Computed values

We ran r2SCAN+rVV10 on SnZn₂As₂I₂ (space group P4̄m2, #115) and found that its volumetric mass density is 5.22 g/cm3, its decomposition energy (negative if stable) is 1 meV per atom and its E_coh is 2.70 eV atom⁻¹.
When C14 VBe2 (space group P63/mmc) is calculated with r²SCAN, the volumetric mass density is 3.94 g/cm3, the E_coh is 4.34 eV atom⁻¹ and the electronic DOS g(E_F) is 0.532 per eV per atom. In experiments on VBe2 (P63/mmc), the density is 3.8 g/cm³.
When GaNbSi (space group I4₁/amd, #141) is calculated with r2SCAN+D4, the volumetric mass density is 6.92 g/cm3, the decomposition energy (negative if stable) is -6 meV per atom and the electronic DOS g(E_F) is 0.17 per eV per atom.
When RhCoSe₃ (space group Pna2₁, #33) is calculated with r²SCAN, the volumetric mass density is 7.70 g/cm3, the decomposition energy (negative if stable) is 52 meV per atom and the E_coh is 3.94 eV atom⁻¹.
When Sc₃Se₄ (space group Cmmm, #65) is calculated with r²SCAN, the volumetric mass density is 4.70 g/cm3, the decomposition energy (negative if stable) is -9 meV per atom, the E_coh is 5.13 eV atom⁻¹ and the electronic DOS g(E_F) is 0.29 per eV per atom.
When SrLaTiTaO4N2 (space group P1) is calculated with r²SCAN, the volumetric mass density is 7.14 g/cm3, the decomposition energy (negative if stable) is 29 meV per atom and the E_coh is 6.75 eV atom⁻¹.
We ran r²SCAN on Be₂Ti₂C₃ (space group R3̄m, #166) and found that its volumetric mass density is 4.08 g/cm3, its decomposition energy (negative if stable) is 4 meV per atom, its E_coh is 6.36 eV atom⁻¹ and its electronic DOS g(E_F) is 0.09 per eV per atom.
We ran r2SCAN+U on AgCu3O2 (space group R-3m) and found that its volumetric mass density is 6.49 g/cm3 and its decomposition energy (negative if stable) is 59 meV per atom.